With r²SCAN+rVV10, we obtain for the ligand transfer F* + HCOOH → HCOO* + HF, which hands HCOO to the added Al atom (originally bonded to 5 F) on α-AlF3(01-12) with one added AlF3 unit (1.92 nm² cell) (remark: the product has a lower form) a length of the new O-Al bond in the product of 1.73 Å.

With r²SCAN+rVV10, we obtain for the reaction H2O(g) → OH* + H* (dissociative adsorption; OH goes to the Al atom and H to the N atom) at two bonded surface atoms (bare Al and bare N) on clean AlN(10-10) (1.23 nm² cell) a length of the new O-Al bond in the product of 1.72 Å and a length of the new H-N bond in the product of 1.02 Å.

With r²SCAN+rVV10, we obtain for the ligand transfer F* + Hhfac → hfac* + HF, which hands hfac to a top Al atom (originally bonded to 2 O and 2 F) on a-Al₂O₃ with 7.2 F/nm² (surface unit cell of 1.11 nm²) (remark: one patch of a glass that a learned potential made; the surface is metastable, as it has a lower form) a length of the new O-Al bond in the product of 1.82 Å.